Calculated properties

intermetallic Pt6Cd3Ag (space group Pm) was studied in WC (remark: doubtful: it includes the strain energy of another functional's geometry), where its excess enthalpy over a mechanical mixture of R-3m Pt3Ag2 and R-3m Pt3Cd2 equals -18.32 meV per atom.